Simulation summary

A 2D sheet of tungsten disulfide (-0.8% biaxial strain in its plane) was studied in r²SCAN, where its mean distance to the closest neighbouring atom equals 2.405 Å, its height difference Δz between the highest and lowest atoms equals 3.137 Å, its minimum distance from W to its nearest neighbors equals 2.405 Å and its longest W–neighbour distance in the first coordination sphere equals 2.405 Å.
HfSnSi2O8 (space group I-4m2) was studied in MACE-MPA-0 (machine-learned potential) (remark: without LO-TO splitting), where its highest optical phonon frequency at Γ equals 963 cm^-1.